Simulation summary

RhLi₂Rb₃F₉ (space group P-3m1); r2SCAN; formation energy: -2.69 eV per atom
CaTe (space group P6₃/mmc); r2SCAN+rVV10; convex hull distance ΔE_hull: 42 meV atom⁻¹; cohesive energy of the solid: 4.24 eV per atom; calculated density: 4.31 g cm⁻³; formation enthalpy with spin-orbit coupling: -1.875 eV per atom [expt.: CaTe (B1, Fm-3m): density = 4.33 g/cm³, formation enthalpy = -263.6 kJ/mol, or -1.366 eV/atom (298.15 K); CaTe (Fm-3m): cohesive energy = 662 kJ/mol, or 3.43 eV per atom (heats of formation)]
InPd₆Sr₂ (space group C2/m); r2SCAN; number of 4d electrons per palladium atom in filled states: 9.5; centre of gravity of the occupied Pd 4d states with respect to the Fermi energy: -2.38 eV; number of 5s electrons per indium atom in filled states: 1.3; centre of gravity of the occupied In 5s states with respect to the Fermi energy: -5.92 eV; number of 5p electrons per indium atom in filled states: 2.1; centre of gravity of the occupied In 5p states with respect to the Fermi energy: -2.71 eV
Mn₂NiSe₄ (space group C2/m); r2SCAN; saturation magnetization: 0.53 T; spin polarization at the Fermi level: 87 %
SrFrAsO₄ (space group P2₁/m); r2SCAN; formation energy: -2.22 eV per atom
Co₃Si₄ (space group C2/m); r2SCAN; Co–Si nearest-neighbor distance: 2.27 Å
Mn₃Ca₈N₈ (space group C2/m); r2SCAN; ħω_p: 1.12 eV; RMS Fermi velocity: 1.73 ×10⁵ m/s; bulk resistivity × electron mean free path: 73.2 ×10⁻¹⁶ Ω m²; ω_p,min: 0.27 eV; largest intraband plasma frequency: 1.89 eV; resistivity–mean free path product along the best axis: 26.6 ×10⁻¹⁶ Ω m²
Hf₂NiS₄ (space group Fd-3m); HSE06; calculated E_g: 0.00 eV